First-principles data

orthorhombic NiYBO4 (space group Pnma) by r²SCAN+U -> largest atomic magnetic moment 1.68 μ_B, spontaneous magnetization 0.00 T, energetic preference for ferromagnetism over the lowest-lying alternative ordering -7 meV per magnetic atom
monoclinic NiBBi (space group P21/m) by r²SCAN+rVV10 -> formation enthalpy -0.09 eV per atom
orthorhombic HfPdO4 (space group Cmmm) by r²SCAN -> net magnetization 0.00 μB per atom
tetragonal Ru3S (space group P4/nmm) by r²SCAN+rVV10 -> density 8.76 g cm⁻³, cohesive energy (E_coh) 5.85 eV per atom, density of states at the Fermi level 0.565 per eV per atom